At the HSE level, substitutional S in cubic diamond (carbon) (charge +1, spin 1/2, about C3v symmetry, nucleus: C with 4 C at 1.54 to 1.56 Å, 2.83 Å from the atom with the most spin, mean of 3 alike) shows a smallest-magnitude principal value of the ¹³C hyperfine tensor of 11.0 MHz, a principal ¹³C hyperfine coupling constant of intermediate magnitude of 11.4 MHz, a largest-magnitude principal value of the ¹³C hyperfine tensor of 13.9 MHz and a core-polarization contribution to the ¹³C isotropic hyperfine coupling constant of 0.32 MHz. According to HSE, a defect pair of a Sc dopant on a Si site and O in an interstitial position in 4H-silicon carbide (4H polytype, charge 0, spin 1/2, on the quasi-cubic site of Si, about Cs symmetry, nucleus: C with 4 Si at 1.88 to 1.89 Å, 2.87 Å from the atom with the most spin, mean of 2 alike) has a smallest-magnitude principal value of the ¹³C hyperfine tensor of 16.0 MHz, a principal ¹³C hyperfine coupling constant of intermediate magnitude of 16.5 MHz, a largest-magnitude principal value of the ¹³C hyperfine tensor of 30.1 MHz and a core-polarization contribution to the ¹³C isotropic hyperfine coupling constant of -4.55 MHz.